Simulation summary

According to PBEsol, the point defect Co_Pd in C15 Pd2Sr (1 in 16) has a substitution energy E_sub of 1.7 eV.